Computed values

Q: What does r2SCAN meta-GGA give for a Zn dopant on an Al site (Zn_Al) (site 2 of 3) in Re-Al compound ReAl6 (#63) (1 in every 24 substituted) (remark: doubtful: it includes the strain energy of another functional's geometry)?
A: The substitution energy is 0.2 eV.

Q: What does r2SCAN meta-GGA give for an Ag dopant on an Au site (Ag_Au) in FeSi-type AuBe (1 in every 16 substituted) (remark: doubtful)?
A: The substitution energy is 0.6 eV.

Task: estimate the DFT (PBEsol) result for an As dopant on a Sn site (As_Sn) in hexagonal Ni3Sn (1 in every 6 substituted).
Answer: substitution energy 0.4 eV

Q: What does DFT (PBE) give for Cd substituting for Sb in a sheet of ScGe2SbSe5 (1 in 4)?
A: The substitution energy is -0.4 eV.

Task: estimate the MACE-MPA-0 (machine-learned potential) result for Cl substituting for O in CsAgO (I4/mmm) (1 in 12).
Answer: substitution energy 0.5 eV

Task: estimate the optB88-vdW result for an In dopant on a Pt site (In_Pt) in tantalum platinum selenide TaPtSe4 (#164) (1 in every 4 substituted) (remark: doubtful: it includes the strain energy of another functional's geometry).
Answer: substitution energy 0.2 eV

Q: What does PET-OMat-S (machine-learned potential) give for a Co dopant on a Cu site (Co_Cu) in CuAu-type CuInS2 (1 in every 8 substituted)?
A: The substitution energy is 0.7 eV.

Q: What does PBE+D3 give for a N dopant on a P site (N_P) in zincblende AlP (#216) (1 in every 16 substituted) (remark: doubtful: it includes the strain energy of another functional's geometry)?
A: The substitution energy is -0.4 eV.

Q: What does PBE+D3(BJ) give for an As dopant on a S site (As_S) (site 3 of 3) in TiMoS3Se (#156) (1 in every 12 substituted)?
A: The substitution energy is 2.2 eV.

Task: estimate the DFT (PBEsol) result for an Al dopant on a Hf site (Al_Hf) in HfSiO4 (#216) (1 in every 4 substituted) (remark: doubtful).
Answer: substitution energy 4.0 eV

Task: estimate the r2SCAN meta-GGA result for a Zr dopant on a Nb site (Zr_Nb) (site 1 of 2) in potassium lithium niobium oxide KLiNb2O6 (#5) (1 in every 6 substituted).
Answer: substitution energy 0.7 eV

Q: What does PBE+D3(BJ) give for a Si dopant on a Ga site (Si_Ga) (next to 2 Bi and 2 Sb) in Ga4Sb3Bi (#115) (1 in every 16 substituted) (remark: doubtful: it includes the strain energy of another functional's geometry)?
A: The substitution energy is 0.8 eV.

Task: estimate the SevenNet-l3i5 (machine-learned potential) result for a Bi dopant on a Mg site (Bi_Mg) in magnesium oxide MgO (1 in every 16 substituted).
Answer: substitution energy 8.3 eV

Task: estimate the DFT (PBEsol) result for a Ge dopant on an Al site (Ge_Al) (site 1 of 3) in lithium copper aluminum oxide LiCu3Al4O8 (#5) (1 in every 8 substituted).
Answer: substitution energy 4.9 eV

Task: estimate the DFT (PBE) result for a Ge dopant on an As site (Ge_As) in Fe4AsP (#99) (1 in every 4 substituted) (remark: not the ground state).
Answer: substitution energy 0.2 eV

Task: estimate the DFT-LDA result for a Si dopant on an In site (Si_In) in scandium indium gallium nitride Sc3InGa2N6 (#8) (1 in every 4 substituted) (remark: doubtful: it includes the strain energy of another functional's geometry).
Answer: substitution energy -1.2 eV

Q: What does r2SCAN+rVV10 give for a Sb dopant on a Ge site (Sb_Ge) (next to 1 Se and 5 Te) in Sn4Ge2Se3Te3 (#6) (1 in every 4 substituted)?
A: The substitution energy is 0.6 eV.

Q: What does DFT-LDA give for a N dopant on an O site (N_O) (next to 3 Mg and 3 Zn) in magnesium zinc oxide MgZnO2 (#12) (1 in every 16 substituted) (remark: doubtful: it includes the strain energy of another functional's geometry)?
A: The substitution energy is 4.9 eV.

Task: estimate the PET-OMat-S (machine-learned potential) result for Sb substituting for S in galena (PbS) (Fm-3m) (1 in 16).
Answer: substitution energy 2.0 eV

Task: estimate the AM05 result for a Mn dopant on a Ru site (Mn_Ru) in Ru-Cu-Al compound RuCuAl4 (#129) (1 in every 4 substituted) (remark: doubtful: it includes the strain energy of another functional's geometry).
Answer: substitution energy 1.5 eV

Task: estimate the DFT-LDA result for a Nb dopant on a Ti site (Nb_Ti) in hafnium titanium carbide Hf2TiC3 (#164) (1 in every 4 substituted) (remark: doubtful: it includes the strain energy of another functional's geometry).
Answer: substitution energy 0.1 eV

Task: estimate the r2SCAN meta-GGA result for a C dopant on a N site (C_N) (next to 3 Al and 1 Sc) in yttrium scandium aluminum nitride YScAl4N6 (#8) (1 in every 18 substituted).
Answer: substitution energy 4.5 eV

Q: What does PET-OMAD-S (machine-learned potential) give for a Pb dopant on a Sc site (Pb_Sc) in indium scandium nitride InScN2 (#123) (1 in every 8 substituted)?
A: The substitution energy is 6.2 eV.

Q: What does PET-OMat-S (machine-learned potential) give for Sb substituting for Se (site 2 of 2) in NaPt2Se3 (P63mc) (1 in 12)?
A: The substitution energy is 0.8 eV.

Task: estimate the DFT (PBE) result for an O dopant on a N site (O_N) in layered hexagonal ScN (1 in every 16 substituted).
Answer: substitution energy -2.7 eV

Q: What does r2SCAN+D3(BJ)-ATM give for a P dopant on an O site (P_O) (next to 4 Y) in lanthanum yttrium oxide LaYO3 (#164) (1 in every 18 substituted) (remark: doubtful: it includes the strain energy of another functional's geometry)?
A: The substitution energy is 7.6 eV.

Q: What does PBE+D3(BJ) give for a Nb dopant on a Ta site (Nb_Ta) in TaMoS2Se2 (#156) (1 in every 4 substituted)?
A: The substitution energy is -0.1 eV.

Task: estimate the r2SCAN meta-GGA result for a Ga dopant on an Al site (Ga_Al) in Nb2AlC MAX phase (1 in every 8 substituted).
Answer: substitution energy 0.0 eV

Q: What does rev-vdW-DF2 give for Cl substituting for Se in 2H-WSe2 (P63/mmc) (1 in 16)?
A: The substitution energy is 0.8 eV.

Q: What does PET-MAD-S 1.6 (machine-learned potential) give for Sn substituting for Al (next to 4 N) in Ga4Al2N5P (P3m1) (1 in 8)?
A: The substitution energy is 3.8 eV.

Task: estimate the DFT (PBEsol) result for a B dopant on a Sn site (B_Sn) in cassiterite (SnO2) (1 in every 8 substituted).
Answer: substitution energy 2.7 eV

Task: estimate the r2SCAN meta-GGA result for a Bi dopant on a Se site (Bi_Se) in WMoSeTe3 (#156) (1 in every 4 substituted) (remark: doubtful: it includes the strain energy of another functional's geometry).
Answer: substitution energy 2.0 eV